DFT results

r2SCAN ΔSCF on HSE06 geometries predicts that an O atom (bonded to 2 Al at 1.84 to 1.85 Å and 1 In at 2.13 Å; 3.7 Å from the defect's centre; 1.6 Å into the amorphous Al2O3 from the interface) at an O vacancy with added 2 H (charge +4; 0.3 Å into the amorphous InGaZn4O7 from the interface) in a stack of non-crystalline Al2O3 layer over a non-crystalline InGaZn4O7 underlayer (remark: atoms' shifts narrowly missed their lab check; one small model of the interface; includes a wider rearrangement of the stack; an unsure alignment; atoms move off their sites; the passivant doesn't stay bonded at the defect) has an O 1s chemical shift from the average binding energy in the bulk-like region of the amorphous Al2O3 in the absence of the defect of 0.62 eV.
B3LYP-D4/C-PCM with 12 explicit outer waters predicts that aqueous-phase [WO2(C7H4O3)(OH)(H2O)]− (octahedral, singlet, ligand bound by 1 carboxyl O and 1 phenolic O; ligand, in any protonation state: salicylate) has an average W–O(carboxyl) bond length of 2.041 angstrom, a mean W–O(phenolic) bond length of 2.077 angstrom, an average W=O bond length of 1.753 angstrom, an average tungsten–hydroxide bond distance of 1.906 angstrom, a d_avg(W–OH₂) of 2.322 angstrom and a n_HB donated to outer-shell waters of 3.
hybrid DFT (HSE06) predicts that Al-site W (W_Al) in w-AlN (charge +2, spin 1/2, about Cs symmetry, nucleus: W with 4 N at 1.90 to 1.96 Å, part of the defect and with the most spin) (remark: transition-metal guests' couplings missed their lab check; much of the isotropic part may be the PAW potential's error; the PAW potential made test molecules' isotropic parts too large; the orbital term is left out, and may be large; the isotropic part lacks core polarization; in a test radical the isotropic part was over 25% off the all-electron value) has an isotropic component of the ¹⁸³W hyperfine interaction of -132 MHz.
DFT (r2SCAN) gives Ga on In's site next to interstitial O in bixbyite In2O3 in Ia-3 (charge +1, C1 symmetry, local vibrational mode: the only one, mainly a stretch of O-O) (remark: its lab check passed, but had no case like this) a harmonic vibrational wavenumber of 1057 cm⁻¹, a harmonic wavenumber after ¹⁶O → ¹⁸O isotopic substitution of the defect's oxygen of 1027 cm⁻¹ and a harmonic vibrational frequency with one ¹⁶O atom 1.35 Å from the defect's O replaced by ¹⁸O of 1029 cm⁻¹.